anti-CdI2-type OTi2 / RPBE + Boltzmann transport with electron-phonon scattering (remark: the same calculation in r2SCAN missed its lab check on Hall coefficients for a constant mean free path) / ordinary Hall coefficient R_0 at 295 K in a weak field parallel to a (negative for electron-like carriers) -3.76 ×10⁻¹⁰ m³/C / ordinary Hall coefficient R_0 in the low-field limit (T = 295 K, H ∥ c, negative for electrons) -0.881 ×10⁻¹⁰ m³/C / direction-averaged initial slope dρ_H/dB of the ordinary Hall resistivity at 295 K (negative if electron-like) -2.80 ×10⁻¹⁰ m³/C / 295 K Hall mobility calculated from directional means (phonon scattering only) 12 cm²/Vs
tetragonal intermetallic La2NiGa10 (space group #139), r2SCAN structure / LAK + Boltzmann transport with a constant mean free path (remark: the same calculation in r2SCAN missed its lab check; a component's sign depends on the scattering that is assumed; so anisotropic that a polycrystal's value can lie far from the mean) / ordinary Hall coefficient R_0 at 295 K in a weak field parallel to a (negative for electron-like carriers) 18.7 ×10⁻¹⁰ m³/C / ordinary Hall coefficient R_0 in the low-field limit (T = 295 K, H ∥ c, negative for electrons) -1.30 ×10⁻¹⁰ m³/C / direction-averaged initial slope dρ_H/dB of the ordinary Hall resistivity at 295 K (negative if electron-like) 12.0 ×10⁻¹⁰ m³/C
orthorhombic intermetallic LaNi2Al3 (space group #63), r2SCAN structure, axes c < b < a / PBEsol + Boltzmann transport with a constant mean free path (remark: the same calculation in r2SCAN missed its lab check; the mean Hall coefficient's sign depends on the scattering that is assumed) / ordinary Hall coefficient R_0 at 295 K in a weak field parallel to a (negative for electron-like carriers) 2.49 ×10⁻¹⁰ m³/C / low-field ordinary Hall constant at 295 K for a field applied along the b direction (positive if hole-like) 2.59 ×10⁻¹⁰ m³/C / ordinary Hall coefficient R_0 in the low-field limit (T = 295 K, H ∥ c, negative for electrons) -6.58 ×10⁻¹⁰ m³/C / direction-averaged initial slope dρ_H/dB of the ordinary Hall resistivity at 295 K (negative if electron-like) -0.502 ×10⁻¹⁰ m³/C
cubic intermetallic MgIn3 (space group #221), r2SCAN structure / LAK + Boltzmann transport with a constant mean free path (remark: the same calculation in r2SCAN missed its lab check; the mean Hall coefficient's sign depends on the scattering that is assumed) / 295 K ordinary Hall coeff. (low field, − for electrons, + for holes) 0.466 ×10⁻¹⁰ m³/C
cubic scandium iridium germanide Sc4Ir7Ge6 (space group #229), r2SCAN structure / PBEsol + Boltzmann transport with a constant mean free path (remark: the same calculation in r2SCAN missed its lab check) / 295 K ordinary Hall coeff. (low field, − for electrons, + for holes) 0.194 ×10⁻¹⁰ m³/C
orthorhombic intermetallic LuNiSn4 (space group #65), r2SCAN structure, axes a < c < b / PBEsol + Boltzmann transport with a constant mean free path (remark: the same calculation in r2SCAN missed its lab check; a component's sign depends on the scattering that is assumed; so anisotropic that a polycrystal's value can lie far from the mean) / ordinary Hall coefficient R_0 at 295 K in a weak field parallel to a (negative for electron-like carriers) -2.95 ×10⁻¹⁰ m³/C / low-field ordinary Hall constant at 295 K for a field applied along the b direction (positive if hole-like) -0.400 ×10⁻¹⁰ m³/C / ordinary Hall coefficient R_0 in the low-field limit (T = 295 K, H ∥ c, negative for electrons) 0.569 ×10⁻¹⁰ m³/C / direction-averaged initial slope dρ_H/dB of the ordinary Hall resistivity at 295 K (negative if electron-like) -0.926 ×10⁻¹⁰ m³/C
L12 Ga3Sc (space group #221) / PBEsol + Boltzmann transport with electron-phonon scattering (remark: the same calculation in r2SCAN missed its lab check on Hall coefficients for a constant mean free path) / 295 K ordinary Hall coeff. (low field, − for electrons, + for holes) -2.65 ×10⁻¹⁰ m³/C / phonon-limited μ_H(295 K) 22 cm²/Vs
rhombohedral potassium gold germanide K4Au7Ge2 (space group #166), r2SCAN structure / PBEsol + Boltzmann transport with a constant relaxation time (remark: the same calculation in r2SCAN missed its lab check on Hall coefficients for a constant mean free path) / ordinary Hall coefficient R_0 at 295 K in a weak field parallel to a (negative for electron-like carriers) -2.77 ×10⁻¹⁰ m³/C / ordinary Hall coefficient R_0 in the low-field limit (T = 295 K, H ∥ c, negative for electrons) -21.0 ×10⁻¹⁰ m³/C / direction-averaged initial slope dρ_H/dB of the ordinary Hall resistivity at 295 K (negative if electron-like) -8.83 ×10⁻¹⁰ m³/C
monoclinic intermetallic Co2Al9 (space group #14), r2SCAN structure, axes a < b < c / r2SCAN + Boltzmann transport with a constant mean free path (remark: this method missed its lab check; so anisotropic that a polycrystal's value can lie far from the mean) / direction-averaged initial slope dρ_H/dB of the ordinary Hall resistivity at 295 K (negative if electron-like) 2.52 ×10⁻¹⁰ m³/C
tetragonal intermetallic Os2Al3 (space group #139), r2SCAN structure / LAK + Boltzmann transport with a constant mean free path (remark: the same calculation in r2SCAN missed its lab check; so anisotropic that a polycrystal's value can lie far from the mean) / ordinary Hall coefficient R_0 at 295 K in a weak field parallel to a (negative for electron-like carriers) 2.10 ×10⁻¹⁰ m³/C / ordinary Hall coefficient R_0 in the low-field limit (T = 295 K, H ∥ c, negative for electrons) 5.04 ×10⁻¹⁰ m³/C / direction-averaged initial slope dρ_H/dB of the ordinary Hall resistivity at 295 K (negative if electron-like) 3.08 ×10⁻¹⁰ m³/C
hexagonal intermetallic YRh5 (space group #191), r2SCAN structure / LAK + Boltzmann transport with a constant mean free path (remark: the same calculation in r2SCAN missed its lab check) / ordinary Hall coefficient R_0 at 295 K in a weak field parallel to a (negative for electron-like carriers) 0.588 ×10⁻¹⁰ m³/C / ordinary Hall coefficient R_0 in the low-field limit (T = 295 K, H ∥ c, negative for electrons) 1.40 ×10⁻¹⁰ m³/C / direction-averaged initial slope dρ_H/dB of the ordinary Hall resistivity at 295 K (negative if electron-like) 0.859 ×10⁻¹⁰ m³/C
LaIrSi-type AsBaPt, r2SCAN structure / PBEsol + Boltzmann transport with a constant mean free path (remark: the same calculation in r2SCAN missed its lab check; without dispersion, so weakly bound layers or chains may lie too far apart; the mean Hall coefficient's sign depends on the scattering that is assumed) / 295 K ordinary Hall coeff. (low field, − for electrons, + for holes) 28.9 ×10⁻¹⁰ m³/C
ullmannite (NiSSb), r2SCAN structure / HSE06 + Boltzmann transport with a constant mean free path (remark: the same calculation in r2SCAN missed its lab check; the mean Hall coefficient's sign depends on the scattering that is assumed; may not be converged) / 295 K ordinary Hall coeff. (low field, − for electrons, + for holes) 6.39 ×10⁻¹⁰ m³/C
orthorhombic intermetallic MgPd2 (space group #62), r2SCAN structure, axes b < a < c / HSE06 + Boltzmann transport with a constant mean free path (remark: the same calculation in r2SCAN missed its lab check; so anisotropic that a polycrystal's value can lie far from the mean) / ordinary Hall coefficient R_0 at 295 K in a weak field parallel to a (negative for electron-like carriers) -5.59 ×10⁻¹⁰ m³/C / low-field ordinary Hall constant at 295 K for a field applied along the b direction (positive if hole-like) -1.97 ×10⁻¹⁰ m³/C / ordinary Hall coefficient R_0 in the low-field limit (T = 295 K, H ∥ c, negative for electrons) -1.36 ×10⁻¹⁰ m³/C / direction-averaged initial slope dρ_H/dB of the ordinary Hall resistivity at 295 K (negative if electron-like) -2.98 ×10⁻¹⁰ m³/C
orthorhombic lutetium aluminum silicide Lu2AlSi2 (space group #71), r2SCAN structure, axes a < b < c / r2SCAN with spin–orbit coupling + Boltzmann transport with a constant relaxation time (remark: the same calculation in r2SCAN missed its lab check on Hall coefficients for a constant mean free path; so anisotropic that a polycrystal's value can lie far from the mean) / ordinary Hall coefficient R_0 at 295 K in a weak field parallel to a (negative for electron-like carriers) 3.78 ×10⁻¹⁰ m³/C / low-field ordinary Hall constant at 295 K for a field applied along the b direction (positive if hole-like) 6.53 ×10⁻¹⁰ m³/C / ordinary Hall coefficient R_0 in the low-field limit (T = 295 K, H ∥ c, negative for electrons) 2.06 ×10⁻¹⁰ m³/C / direction-averaged initial slope dρ_H/dB of the ordinary Hall resistivity at 295 K (negative if electron-like) 4.12 ×10⁻¹⁰ m³/C
tetragonal tantalum germanide Ta3Ge (space group #82), r2SCAN structure / HSE06 + Boltzmann transport with a constant mean free path (remark: the same calculation in r2SCAN missed its lab check) / ordinary Hall coefficient R_0 at 295 K in a weak field parallel to a (negative for electron-like carriers) 24.1 ×10⁻¹⁰ m³/C / ordinary Hall coefficient R_0 in the low-field limit (T = 295 K, H ∥ c, negative for electrons) -0.568 ×10⁻¹⁰ m³/C / direction-averaged initial slope dρ_H/dB of the ordinary Hall resistivity at 295 K (negative if electron-like) 15.9 ×10⁻¹⁰ m³/C